Computed values

ZB GaAs, Hf incorporated on the Ga sublattice (Hf_{Ga}), charge 0, spin 1/2, about D2 symmetry, nucleus: As with 3 Ga at 2.45 to 2.46 Å and 1 Hf at 2.58 Å, 2.58 Å from the atom with the most spin, mean of 4 alike by hybrid DFT (HSE06) (remark: the isotropic part lacks core polarization; in a test radical the isotropic part was over 25% off the all-electron value) → principal ⁷⁵As hyperfine value (smallest in size) -40.8 MHz, principal ⁷⁵As hyperfine value (middle in size) -45.9 MHz, principal ⁷⁵As hyperfine value (largest in size) -49.3 MHz